crystal & system & method & remark & ΔE$_{ads}$ prior to reaction (< 0 when bound) [eV] & energy of reaction (infinitely separated reactants to product) [eV] & reaction energy ΔE at the best site identified (product minus isolated reactants) [eV] \\
\hline
amorphous SiO2 with 4.1 F per nm² & etch step (*O)2SiF2 + HCl(g) → (*O)SiClF2 + *OH (HCl breaking the Si-O back bond; once the site has reacted with 1 HF), at the Si that starts bonded to F at 1.56, F at 1.57, O at 1.60 and O at 1.60 Å, whose 1.60 Å bond breaks, 1.45 nm² cell & HSE06-D3(BJ)//r2SCAN+rVV10 & not checked against measurements; one patch of a glass that a learned potential made; one site of one small amorphous model; the surface is metastable, as it has a lower form & -0.26 & 0.15 & -0.15 \\